Computed values

| crystal | symmetry | case | functional | remark | result |
|---|---|---|---|---|---|
| Na3ZrF8 | Cmcm | neutral F vacancy (next to 1 Na and 1 Zr), 24-atom cell | BLYP | - | net spin moment of the cell 1 μB; largest spin moment on one atom 0.419 μB |
| GePtS₂Se₂ | - | antimony substitutional on selenium in a sheet, sublattice concentration 1/12 | HSE06 | doubtful | net spin moment of the cell 1 μB |
| HfTiZr₂O₈ | Fmm2 | niobium substitutional on zirconium, sublattice concentration 1/4 | optB88-vdW | - | net spin moment of the cell 1 μB; largest spin moment on one atom 0.563 μB |
| In2CS | P3m1 | Ti substituting for In (3-fold site), under +1% of biaxial strain in the (0001) plane (on the ordered crystal's own axes), 12.5% Ti | PBE | doubtful: the moment doesn't fit the electron count, so bands are partly filled on this k-mesh | net spin moment of the cell 0.810 μB; largest spin moment on one atom 0.455 μB |
| Cu₂CdSnTe₄ | I-42m | palladium substitutional on copper, sublattice concentration 1/8 | TPSS | doubtful | net spin moment of the cell 0.500 μB; largest spin moment on one atom 0.158 μB |
| Ni₂SiO₄ | Fd-3m | neutral silicon vacancy defect, 28 atoms per supercell | LDA | - | net spin moment of the cell 12.01 μB; largest spin moment on one atom 1.442 μB |
| Y₂Sc₃N₅ | C2/m | neutral nitrogen vacancy defect (next to 3 Sc and 3 Y), 30 atoms per supercell | PBE | doubtful | net spin moment of the cell 0.263 μB; largest spin moment on one atom 0.030 μB |
| Hf₂TiVO₈ | Pm | neutral oxygen vacancy defect (site 6 of 8), 24 atoms per supercell | PBEsol | - | net spin moment of the cell 2 μB; largest spin moment on one atom 0.698 μB |
| Sc₄YN₅ | C2/m | neutral scandium vacancy defect (site 2 of 2), 50 atoms per supercell | r2SCAN+D3(BJ) | doubtful | net spin moment of the cell 1 μB |
| MgZnSn₄O₁₀ | Amm2 | nitrogen substitutional on oxygen (next to 3 Sn and 1 Zn), x_N = 10% | revTPSS | - | net spin moment of the cell 1 μB; largest spin moment on one atom 0.522 μB |
| Al2H3P3O9 | P63/m | Cl substituting for O (2-fold site), 1 in 18 | PBE | - | net spin moment of the cell 1 μB; largest spin moment on one atom 0.134 μB |
| CdHgSTe | Pmm2 | gold substitutional on cadmium, 12.5% Au doping, +2% biaxial strain in the (001) plane ({001} in the parent tetragonal cell) | HSE06+D3(BJ) | - | net spin moment of the cell 1.005 μB; largest spin moment on one atom 0.177 μB |
| Al4P3As | R3m | neutral As vacancy, 32-atom cell | PBE | doubtful | net spin moment of the cell 0.921 μB |
| ilmenite-type LiNbO3 | R-3 | neutral Li vacancy, 40-atom cell | revPBE | - | net spin moment of the cell 1 μB; largest spin moment on one atom 0.077 μB |
| CuInO₂ | P6₃/mmc | nitrogen substitutional on oxygen, x_N = 6.25% | PBEsol | doubtful | net spin moment of the cell 0.999 μB |
| GaSe | P-6m2 | neutral Ga vacancy (site 2 of 2), under -0.75% of biaxial strain in the (0001) plane, 32-atom cell | PBE+D3(BJ) | doubtful | net spin moment of the cell 0.444 μB; largest spin moment on one atom 0.026 μB |